Calculated properties

Formula	Space group	Theory	Result	experiment
ordered Ga0.5Al0.5O	R-3m	r2SCAN+rVV10	density 5.22 g/cm³; energy above competing phases 88 meV/atom; cohesive energy 5.59 eV/atom; states at Fermi level 0.01 per eV per atom	-
marcasite-type NiSe2	Pnnm	r²SCAN	density 6.42 g/cm³; energy above competing phases -32 meV/atom; cohesive energy 3.56 eV/atom	density = 6.73 g/cm³ (marcasite, from X-ray cell)
Bi2Fe	I4/mcm	r²SCAN	density 11.04 g/cm³; energy above competing phases 361 meV/atom; cohesive energy 2.71 eV/atom; states at Fermi level 0.66 per eV per atom	-
Ba24Nb15TeO64	R3m	r²SCAN	density 5.34 g/cm³; energy above competing phases 44 meV/atom; cohesive energy 6.26 eV/atom	-
Ni3CuO6	P-1	r²SCAN	density 5.47 g/cm³; energy above competing phases 27 meV/atom; cohesive energy 4.44 eV/atom; states at Fermi level 0.16 per eV per atom	-
ScHf5N5	C2/m	r2SCAN+rVV10	density 12.21 g/cm³; energy above competing phases 31 meV/atom; cohesive energy 7.50 eV/atom; states at Fermi level 0.34 per eV per atom	-
Sr3Sc2O6	I4/mmm	r2SCAN+rVV10	density 4.56 g/cm³; energy above competing phases 43 meV/atom; cohesive energy 6.28 eV/atom	-
SrAl2O4	C2	r2SCAN+rVV10	density 3.58 g/cm³; energy above competing phases 15 meV/atom; cohesive energy 6.31 eV/atom	-
Au2Mg9Ca	I41/amd	r²SCAN	density 4.07 g/cm³; energy above competing phases 39 meV/atom; cohesive energy 2.31 eV/atom; states at Fermi level 0.44 per eV per atom	-
Sn4AuK3	Pmmn	r²SCAN	density 4.51 g/cm³; energy above competing phases -42 meV/atom; cohesive energy 2.76 eV/atom	-
HfPu6O12	R-3	r²SCAN	density 10.93 g/cm³; energy above competing phases -4 meV/atom; cohesive energy 6.73 eV/atom; states at Fermi level 0.90 per eV per atom	-
Ga2BaB2O7	Cmcm	r2SCAN+rVV10	density 4.66 g/cm³; energy above competing phases 9 meV/atom; cohesive energy 6.02 eV/atom	-